At the PBEsol+SOC level, GaAuS2 (space group I-42d) (remark: without LO-TO splitting) shows a top optical phonon of 347 cm-1.